Relaxed structures from a DFT study of P substituting for Mo at the coincidence interface of tetragonal MoSi2(110) with N-terminated WC-type TaN(0001)

They can include metastable forms and reference structures, such as a clean host or a free molecule. Learned potentials proposed many of the starting structures, and made any amorphous part.

A slab (Mo25N36PSi52Ta27), relaxed in r2SCAN with the first 30 atoms held:
141
Lattice="9.0347 0 0 4.4959 7.8367 0 0 0 36.56" pbc="T T F"
Ta 1.524 0.861 13.285
Ta 4.496 0.863 13.322
Ta 2.999 3.505 13.303
Ta 4.472 6.081 13.3
Ta 7.511 6.122 13.287
Ta 10.539 6.083 13.31
Ta 7.519 0.87 13.385
Ta 6.007 3.479 13.376
Ta 9.02 3.482 13.363
N 9.16 1.657 14.522
N 10.509 4.342 14.503
N 4.483 4.357 14.505
N 7.504 4.51 14.52
N 12.018 6.946 14.511
N 2.969 1.717 14.634
N 5.902 1.678 14.597
N 5.995 6.963 14.581
N 8.972 6.95 14.637
Si 9.589 1.343 16.235
Si 7.448 5.036 16.233
Si 5.285 6.551 16.226
Mo 7.471 7.817 16.174
Si 5.327 1.342 16.294
Si 2.987 2.552 16.283
Si 9.707 6.548 16.286
Mo 5.165 3.935 16.488
Mo 9.79 3.927 16.455
Mo 11.992 7.749 16.491
Si 11.974 5.192 16.64
Si 7.537 2.621 16.73
P 9.022 0.008 5.43
N 9.024 1.482 6.373
N 5.769 7.102 6.362
N 12.245 7.101 6.371
N 2.991 1.732 6.493
N 6.03 1.734 6.51
N 7.475 4.331 6.482
N 10.562 4.333 6.473
N 4.505 4.369 6.496
N 9.015 7.012 6.474
Ta 4.509 0.861 7.463
Ta 2.991 3.486 7.451
Ta 6.018 3.488 7.476
Ta 9.022 3.536 7.528
Ta 7.556 6.068 7.519
Ta 10.474 6.069 7.519
Ta 1.567 0.91 7.588
Ta 7.454 0.912 7.602
Ta 4.497 6.015 7.584
N 6.023 6.951 9.036
N 11.997 6.956 9.045
N 2.999 1.735 9.099
N 6.025 1.741 9.118
N 9.023 1.77 9.051
N 4.509 4.359 9.1
N 7.536 4.366 9.095
N 10.493 4.368 9.087
N 9.011 6.937 9.087
Ta 2.997 3.484 10.444
Ta 7.512 6.094 10.448
Ta 10.515 6.094 10.449
Ta 1.496 0.869 10.453
Ta 4.512 0.869 10.459
Ta 7.525 0.871 10.479
Ta 6.013 3.484 10.471
Ta 9.019 3.487 10.462
Ta 4.496 6.099 10.452
N 6.012 1.741 11.903
N 9.03 1.741 11.883
N 3.007 1.755 11.861
N 4.5 4.353 11.854
N 7.513 4.357 11.879
N 10.525 4.352 11.854
N 5.99 6.961 11.851
N 9.024 6.965 11.864
N 12.022 6.965 11.861
Si 6.376 7.183 18.543
Si 4.073 0.616 18.607
Mo 1.848 1.938 18.632
Mo 8.607 5.864 18.632
Si 8.631 0.599 18.666
Mo 6.339 1.929 18.707
Si 4.108 3.241 18.667
Si 10.847 4.539 18.712
Si 6.326 4.578 18.666
Mo 4.102 5.865 18.713
Si 10.862 7.177 18.667
Si 8.643 3.263 18.77
Si 5.233 1.288 20.943
Si 9.769 1.288 20.916
Si 2.954 2.58 20.908
Si 7.465 2.582 20.95
Mo 5.227 3.894 20.941
Mo 9.744 3.901 20.939
Si 7.488 5.221 20.919
Si 12.02 5.218 20.931
Si 5.213 6.508 20.929
Si 9.713 6.504 20.908
Mo 7.471 7.817 20.914
Mo 11.986 7.822 20.937
Si 4.09 0.628 23.177
Si 8.612 0.629 23.186
Mo 1.838 1.949 23.188
Mo 6.36 1.938 23.2
Si 4.11 3.254 23.196
Si 8.622 3.253 23.196
Si 6.342 4.544 23.208
Si 10.864 4.547 23.206
Mo 8.608 5.848 23.187
Mo 4.091 5.861 23.192
Si 6.355 7.168 23.185
Si 10.873 7.169 23.186
Si 9.749 1.289 25.441
Si 9.71 6.507 25.426
Mo 7.474 7.812 25.407
Si 5.237 1.299 25.473
Si 2.972 2.585 25.459
Si 7.474 2.602 25.47
Mo 5.214 3.909 25.461
Mo 9.738 3.913 25.481
Si 2.997 5.22 25.472
Si 7.473 5.203 25.496
Si 5.212 6.508 25.471
Mo 11.988 7.819 25.451
Mo 1.848 1.88 27.607
Si 10.977 4.443 27.62
Si 10.762 7.22 27.612
Si 4.05 0.605 27.698
Si 8.644 0.61 27.72
Mo 6.395 1.941 27.657
Mo 4.084 5.861 27.721
Mo 8.61 5.903 27.674
Si 6.388 7.146 27.659
Si 4.181 3.091 27.848
Si 8.623 3.182 27.811
Si 6.318 4.563 27.784
Si 6.891 0.433 29.61
Mo 10.785 5.815 29.617
Si 10.465 3.193 29.671
Si 3.8 4.437 29.756
Si 8.533 4.566 29.821

A slab (Mo25N36PSi52Ta27), relaxed in r2SCAN with the first 30 atoms held:
141
Lattice="9.0347 0 0 4.4959 7.8367 0 0 0 36.56" pbc="T T F"
Ta 1.524 0.861 13.285
Ta 4.496 0.863 13.322
Ta 2.999 3.505 13.303
Ta 4.472 6.081 13.3
Ta 7.511 6.122 13.287
Ta 10.539 6.083 13.31
Ta 7.519 0.87 13.385
Ta 6.007 3.479 13.376
Ta 9.02 3.482 13.363
N 9.16 1.657 14.522
N 10.509 4.342 14.503
N 4.483 4.357 14.505
N 7.504 4.51 14.52
N 12.018 6.946 14.511
N 2.969 1.717 14.634
N 5.902 1.678 14.597
N 5.995 6.963 14.581
N 8.972 6.95 14.637
Si 9.589 1.343 16.235
Si 7.448 5.036 16.233
Si 5.285 6.551 16.226
Mo 7.471 7.817 16.174
Si 5.327 1.342 16.294
Si 2.987 2.552 16.283
Si 9.707 6.548 16.286
Mo 5.165 3.935 16.488
Mo 9.79 3.927 16.455
Mo 11.992 7.749 16.491
Si 11.974 5.192 16.64
Si 7.537 2.621 16.73
P 7.523 0.876 5.4
N 6.208 1.632 6.409
N 8.839 1.632 6.405
N 12.025 7.192 6.402
N 3.008 1.737 6.459
N 7.518 4.27 6.481
N 4.513 4.357 6.462
N 10.522 4.357 6.461
N 5.931 7.011 6.469
N 9.091 7.012 6.474
Ta 3.001 3.483 7.416
Ta 1.53 0.875 7.486
Ta 4.487 0.875 7.494
Ta 5.997 3.506 7.503
Ta 9.04 3.505 7.497
Ta 4.511 6.071 7.486
Ta 7.509 6.099 7.465
Ta 10.512 6.071 7.487
Ta 7.524 0.874 7.828
N 3.004 1.711 9.068
N 6.003 1.753 9.087
N 9.037 1.754 9.081
N 4.532 4.367 9.07
N 7.51 4.363 9.082
N 10.493 4.369 9.069
N 6.01 6.959 9.068
N 9 6.963 9.073
N 12.022 6.952 9.073
Ta 1.505 0.868 10.444
Ta 2.999 3.483 10.426
Ta 4.502 6.093 10.443
Ta 7.508 6.097 10.44
Ta 10.513 6.094 10.446
Ta 4.506 0.869 10.456
Ta 7.522 0.874 10.541
Ta 6.011 3.49 10.467
Ta 9.019 3.491 10.46
N 4.498 4.354 11.847
N 10.524 4.354 11.847
N 5.99 6.962 11.846
N 6.004 1.746 11.912
N 9.041 1.749 11.889
N 3.006 1.755 11.853
N 7.515 4.358 11.877
N 9.025 6.965 11.862
N 12.021 6.953 11.868
Si 6.377 7.183 18.544
Si 4.074 0.616 18.607
Mo 1.848 1.939 18.632
Mo 8.608 5.864 18.633
Si 8.632 0.599 18.666
Mo 6.338 1.929 18.708
Si 4.108 3.241 18.666
Si 10.847 4.54 18.711
Si 6.326 4.578 18.666
Mo 4.102 5.865 18.713
Si 10.862 7.177 18.666
Si 8.643 3.264 18.769
Si 5.233 1.288 20.944
Si 9.771 1.289 20.916
Si 2.955 2.58 20.906
Si 7.465 2.583 20.948
Mo 5.228 3.895 20.942
Mo 9.744 3.901 20.939
Si 7.489 5.222 20.92
Si 12.02 5.219 20.929
Si 5.214 6.509 20.929
Si 9.713 6.505 20.91
Mo 7.472 7.818 20.913
Mo 11.986 7.823 20.937
Si 4.09 0.629 23.184
Si 8.611 0.63 23.179
Mo 1.84 1.947 23.186
Mo 6.359 1.939 23.2
Si 4.11 3.254 23.194
Si 8.62 3.251 23.192
Si 6.342 4.545 23.212
Si 10.866 4.546 23.204
Mo 8.611 5.85 23.191
Mo 4.093 5.864 23.191
Si 6.358 7.169 23.186
Si 10.873 7.172 23.19
Si 9.748 1.286 25.424
Si 9.713 6.509 25.435
Mo 7.477 7.809 25.421
Si 5.231 1.304 25.481
Si 2.972 2.586 25.469
Si 7.468 2.599 25.474
Mo 5.216 3.919 25.458
Mo 9.736 3.909 25.471
Si 3 5.228 25.468
Si 7.482 5.203 25.492
Si 5.217 6.514 25.464
Mo 11.987 7.821 25.451
Mo 1.856 1.872 27.602
Mo 6.386 1.952 27.649
Si 10.929 4.458 27.575
Si 10.736 7.262 27.63
Si 4.046 0.6 27.738
Si 8.67 0.62 27.713
Si 6.326 4.573 27.747
Mo 4.064 5.872 27.708
Mo 8.647 5.855 27.698
Si 6.395 7.136 27.675
Si 8.615 3.152 27.778
Si 4.172 3.127 27.905
Si 7.133 0.395 29.585
Si 2.188 3.222 29.634
Mo 11 5.792 29.586
Si 8.94 4.431 29.78
Si 4.215 4.472 29.913

A slab (Mo25N36PSi52Ta27), relaxed in r2SCAN with the first 30 atoms held:
141
Lattice="9.0347 0 0 4.4959 7.8367 0 0 0 36.56" pbc="T T F"
Ta 1.524 0.861 13.285
Ta 4.496 0.863 13.322
Ta 2.999 3.505 13.303
Ta 4.472 6.081 13.3
Ta 7.511 6.122 13.287
Ta 10.539 6.083 13.31
Ta 7.519 0.87 13.385
Ta 6.007 3.479 13.376
Ta 9.02 3.482 13.363
N 9.16 1.657 14.522
N 10.509 4.342 14.503
N 4.483 4.357 14.505
N 7.504 4.51 14.52
N 12.018 6.946 14.511
N 2.969 1.717 14.634
N 5.902 1.678 14.597
N 5.995 6.963 14.581
N 8.972 6.95 14.637
Si 9.589 1.343 16.235
Si 7.448 5.036 16.233
Si 5.285 6.551 16.226
Mo 7.471 7.817 16.174
Si 5.327 1.342 16.294
Si 2.987 2.552 16.283
Si 9.707 6.548 16.286
Mo 5.165 3.935 16.488
Mo 9.79 3.927 16.455
Mo 11.992 7.749 16.491
Si 11.974 5.192 16.64
Si 7.537 2.621 16.73
P 1.497 0.878 5.389
N 2.815 1.636 6.396
N 9.217 1.635 6.401
N 6 7.191 6.393
N 6.018 1.741 6.474
N 10.526 4.271 6.471
N 4.502 4.359 6.461
N 7.52 4.359 6.467
N 8.943 7.012 6.472
N 12.099 7.015 6.475
Ta 6.012 3.486 7.434
Ta 4.539 0.876 7.494
Ta 7.498 0.876 7.502
Ta 3.016 3.507 7.484
Ta 9.006 3.507 7.496
Ta 4.489 6.074 7.483
Ta 7.52 6.074 7.487
Ta 10.52 6.099 7.464
Ta 1.5 0.873 7.813
N 6.016 1.713 9.086
N 9.009 1.75 9.077
N 3.02 1.75 9.069
N 4.48 4.366 9.068
N 7.535 4.365 9.075
N 10.519 4.366 9.071
N 5.999 6.948 9.063
N 9.021 6.962 9.073
N 12.01 6.967 9.075
Ta 2.998 3.49 10.442
Ta 6.01 3.482 10.45
Ta 4.489 6.092 10.441
Ta 7.514 6.093 10.444
Ta 10.518 6.097 10.44
Ta 1.499 0.871 10.513
Ta 4.517 0.868 10.457
Ta 7.516 0.869 10.469
Ta 9.018 3.489 10.458
N 4.5 4.353 11.846
N 6.012 1.742 11.895
N 9.021 1.748 11.889
N 3.015 1.76 11.871
N 7.514 4.358 11.87
N 10.522 4.352 11.852
N 5.989 6.949 11.857
N 9.023 6.964 11.861
N 12.023 6.966 11.856
Si 6.379 7.181 18.543
Si 4.076 0.614 18.608
Mo 1.85 1.936 18.632
Mo 8.61 5.862 18.633
Si 8.634 0.597 18.666
Mo 6.341 1.926 18.708
Si 4.11 3.239 18.667
Si 10.85 4.537 18.712
Si 6.328 4.576 18.666
Mo 4.104 5.863 18.713
Si 10.864 7.175 18.667
Si 8.645 3.261 18.77
Si 0.739 1.285 20.917
Si 5.238 1.284 20.943
Si 2.959 2.576 20.908
Si 7.47 2.578 20.95
Mo 5.232 3.89 20.941
Mo 9.749 3.897 20.94
Si 7.493 5.217 20.919
Si 12.025 5.215 20.931
Si 5.218 6.504 20.929
Si 9.718 6.5 20.908
Mo 7.476 7.813 20.914
Mo 11.991 7.818 20.937
Si 4.097 0.623 23.178
Si 8.619 0.624 23.186
Mo 1.845 1.944 23.189
Mo 6.367 1.933 23.201
Si 4.117 3.249 23.197
Si 8.628 3.247 23.196
Si 6.348 4.539 23.208
Si 10.871 4.542 23.207
Mo 8.615 5.843 23.188
Mo 4.098 5.856 23.193
Si 6.362 7.162 23.186
Si 10.879 7.164 23.187
Si 9.757 1.282 25.442
Si 9.718 6.501 25.427
Mo 7.482 7.805 25.409
Si 5.245 1.292 25.473
Si 2.98 2.579 25.46
Si 7.482 2.596 25.471
Mo 5.223 3.903 25.462
Mo 9.747 3.907 25.482
Si 3.005 5.214 25.472
Si 7.481 5.197 25.497
Si 5.22 6.502 25.472
Mo 11.997 7.813 25.452
Mo 1.858 1.874 27.608
Si 10.986 4.436 27.62
Si 10.77 7.214 27.613
Si 4.059 0.598 27.699
Si 8.654 0.604 27.72
Mo 6.404 1.935 27.657
Mo 4.093 5.854 27.722
Mo 8.619 5.896 27.676
Si 6.397 7.139 27.66
Si 8.631 3.176 27.813
Si 6.327 4.556 27.784
Si 4.19 3.085 27.85
Si 6.906 0.425 29.609
Mo 10.794 5.808 29.617
Si 10.475 3.188 29.671
Si 3.808 4.43 29.758
Si 8.542 4.558 29.824
